When Ni5Te8 (P-3m1, No. 164) is calculated with DFT-PBE, the density of states within about 0.4 eV of the Fermi level is 0.611 states/eV per atom.
When a neutral Pt vacancy in pyrite-type PtSb2 (Pa-3) (24-atom cell) is calculated with DFT-PBE, the density of states within about 0.4 eV of the Fermi level is 0.393 states/eV per atom.
When Ge-I is calculated with DFT-PBEsol (remark: doubtful), the density of states within about 0.4 eV of the Fermi level is 0.040 states/eV per atom.
We ran DFT-PBE on the (010) facet of orthorhombic PdGe (slab thickness = 7.2 Å) and found that its density of states within about 0.4 eV of the Fermi level is 0.433 states/eV per atom.